Calculated properties

A surface Ni atom (bonded to 6 Al and 3 Ni, and to 2 N of the adsorbate; 0.1 Å below the adsorbate-free surface's top heavy atom) beside intact adsorbed N2O on clean NiAl(110) slab (1.08 nm⁻² coverage) was studied in r2SCAN+rVV10 (remark: at best metastable, as a reacted form is lower), where its Ni-Al bond length (min) equals 2.35 Å, its d_max(Ni–Al) equals 2.80 Å, its minimum bond distance r_min(Ni–Ni) equals 2.73 Å, its longest Ni-Ni bond distance equals 2.83 Å, its closest Ni–N contact distance to the adsorbate equals 2.06 Å and its maximum bond length r_max(Ni–N_ads) equals 2.11 Å.